Simulation summary

Calculations on tetragonal RbCu4S3 (space group P4/mmm) (same cell size and shape as KCu4S3) with hybrid DFT (HSE06) (remark: doubtful: the average over energy may be far from the value at the Fermi level itself, and can even change the other way) yield a DOS near E_F (about ±0.2 eV) of 0.339 states/eV per atom.
With HISS, we obtain for tetragonal ordered Mg0.5Cd0.5SiP2 (space group I-4) (under biaxial strain of -1.2% in the (001) plane) a wavenumber of the lowest-lying optical phonon at the Brillouin zone centre (negative if imaginary) of 98.43 cm^-1.
Calculations on rhombohedral Cd2HgBeS4 (space group R3m) with PET-OMat-S (machine-learned potential) yield a wavenumber of the lowest-lying optical phonon at the Brillouin zone centre (negative if imaginary) of 27.20 cm^-1.
With PBEsol+D3(BJ), we obtain for orthorhombic ordered In0.4Al0.4Ga0.2P0.8As0.2 (space group Imm2) (remark: doubtful: it includes the strain energy of another functional's geometry) an enthalpy of formation of -0.31 eV per atom.